Crystal & System & Method & Remark & Result \\
\hline
gaseous WCl5 & name: tungsten pentachloride & PBE0-D3(BJ)//ωB97X-D3(BJ) & not checked against measurements & vertical ionization energy 8.68 eV; adiabatic ionization energy 8.55 eV; vertical electron affinity 3.08 eV; adiabatic electron affinity 3.30 eV; anion vertical detachment energy 3.54 eV \\
gaseous GeMe3(OH) & name: hydroxytrimethylgermane & ωB97M-V//ωB97X-D3(BJ) & not checked against measurements & vertical ionization energy 9.93 eV; adiabatic ionization energy 9.15 eV \\
gaseous RhCl(OH) & name: chloro(hydroxo)rhodium & r2SCAN-D4//ωB97X-D3(BJ) & not checked against measurements & vertical ionization energy 9.35 eV; adiabatic ionization energy 9.37 eV; vertical electron affinity 2.41 eV; adiabatic electron affinity 2.54 eV; anion vertical detachment energy 2.67 eV \\
gaseous LuS & name: lutetium monosulfide & PBE0-D3(BJ)//ωB97X-D3(BJ) & not checked against measurements & vertical ionization energy 6.97 eV; adiabatic ionization energy 6.95 eV; vertical electron affinity 1.70 eV; adiabatic electron affinity 1.77 eV; anion vertical detachment energy 1.80 eV \\